First-principles data

| formula | case | theory | remark | result |
|---|---|---|---|---|
| zinc blende Si0.5Ge0.5 | oxygen–vacancy complex (O_i–V_Ge), ordered alloy, defect charge 0, point group C2v | HSE06 at r²SCAN's lattice | - | O–Si separation averaged over 2 neighbours of the defect's oxygen atom (64-site supercell, single-k-point sampling) 1.685 angstrom |
| In-Ga-Zn oxide (amorphous, 5:1:6 metal atomic ratio) | metal atom (of those within 4 Å) whose 1s level changes most at interstitial H (charge +1) | r²SCAN ΔSCF | not checked against measurements; a learned potential made the glass; some sites aren't minima in HSE06; some sites include a lasting rearrangement of the glass | Zn 2p XPS BE shift variability between sites where the probed atom is Zn (1 SD, n = 17) 0.31 eV |